DFT results

Task: estimate the r2SCAN+U+rVV10 result for CoCs2O3 (space group Cmcm, no. 63).
Answer: mean atomic volume 21.8 Å^3/atom

Q: What does r2SCANh give for CaMgS2 (space group P63mc)?
A: The mean atomic volume is 23.5 Å^3/atom.